Simulation summary

Y3SnC in Pm-3m
functional: r²SCAN
average self-force constant of Y: 123 N/m
average self-force constant of Sn: 70 N/m
average self-force constant of C: 140 N/m

Cu2MgF6 in Pnnm
functional: r²SCAN
average self-force constant of Cu: 234 N/m
average self-force constant of Mg: 188 N/m
average self-force constant of F: 122 N/m

C-type thulium pyrosilicate
functional: r²SCAN
average self-force constant of Tm: 270 N/m
average self-force constant of Si: 725 N/m
average self-force constant of O: 310 N/m

TiCrAs in P-62m
functional: r²SCAN
average self-force constant of Ti: 125 N/m
average self-force constant of Cr: 162 N/m
average self-force constant of As: 205 N/m

BaY2Ge3O10 in #11
functional: r²SCAN
average self-force constant of Ba: 90 N/m
average self-force constant of Y: 243 N/m
average self-force constant of Ge: 588 N/m
average self-force constant of O: 245 N/m

gadolinium orthothiophosphate in #142
functional: r²SCAN
average self-force constant of Gd: 103 N/m
average self-force constant of P: 395 N/m
average self-force constant of S: 152 N/m

Hf5Ge3 in #193
functional: r²SCAN
average self-force constant of Hf: 179 N/m
average self-force constant of Ge: 165 N/m

vanadium disulfate in #12
functional: r2SCAN+U+rVV10
average self-force constant of V: 393 N/m
average self-force constant of S: 1144 N/m
average self-force constant of O: 365 N/m

AlSiCN in #156
functional: r²SCAN
average self-force constant of Al: 324 N/m
average self-force constant of Si: 443 N/m
average self-force constant of C: 395 N/m
average self-force constant of N: 359 N/m

BaLaBS4 in #11
functional: r²SCAN
average self-force constant of Ba: 60 N/m
average self-force constant of La: 120 N/m
average self-force constant of B: 206 N/m
average self-force constant of S: 126 N/m

CuMgRhF6 in P42nm
functional: r²SCAN
average self-force constant of Cu: 101 N/m
average self-force constant of Mg: 155 N/m
average self-force constant of Rh: 484 N/m
average self-force constant of F: 112 N/m

TlCr3S5 in #12
functional: r²SCAN
average self-force constant of Tl: 21 N/m
average self-force constant of Cr: 183 N/m
average self-force constant of S: 140 N/m

Rb2BiMoO4(PO4) in Ibca
functional: r²SCAN
average self-force constant of Rb: 35 N/m
average self-force constant of Bi: 168 N/m
average self-force constant of Mo: 966 N/m
average self-force constant of P: 970 N/m
average self-force constant of O: 271 N/m

InAl7N8 in #8
functional: r²SCAN
average self-force constant of In: 339 N/m
average self-force constant of Al: 331 N/m
average self-force constant of N: 327 N/m

LaMgAuP2 in P3m1
functional: r²SCAN
average self-force constant of La: 120 N/m
average self-force constant of Mg: 84 N/m
average self-force constant of Au: 42 N/m
average self-force constant of P: 118 N/m

Rb4Mg3H10 in #64
functional: r²SCAN
average self-force constant of Rb: 32 N/m
average self-force constant of Mg: 121 N/m
average self-force constant of H: 46 N/m

holmium hydride oxide in #216
functional: r²SCAN
average self-force constant of Ho: 227 N/m
average self-force constant of O: 162 N/m
average self-force constant of H: 76 N/m

Ni3VO4(AsO4) in C2/m
functional: r2SCAN+U
average self-force constant of Ni: 200 N/m
average self-force constant of V: 731 N/m
average self-force constant of As: 722 N/m
average self-force constant of O: 252 N/m

TmVO3 in Pnma
functional: r2SCAN+U
average self-force constant of Tm: 222 N/m
average self-force constant of V: 340 N/m
average self-force constant of O: 199 N/m

CaCd2As2 in #164
functional: r²SCAN
average self-force constant of Ca: 55 N/m
average self-force constant of Cd: 73 N/m
average self-force constant of As: 103 N/m

double perovskite Ba2CaTeO6
functional: r²SCAN
average self-force constant of Ba: 89 N/m
average self-force constant of Ca: 176 N/m
average self-force constant of Te: 755 N/m
average self-force constant of O: 190 N/m

Cu2MgSiSe4 in I-42m
functional: r²SCAN
average self-force constant of Cu: 62 N/m
average self-force constant of Mg: 87 N/m
average self-force constant of Si: 225 N/m
average self-force constant of Se: 145 N/m

Ba2OTe in #63
functional: r2SCAN+rVV10
average self-force constant of Ba: 75 N/m
average self-force constant of O: 76 N/m
average self-force constant of Te: 53 N/m

SiSeS in #46
functional: r2SCAN+rVV10
average self-force constant of Si: 289 N/m
average self-force constant of Se: 156 N/m
average self-force constant of S: 175 N/m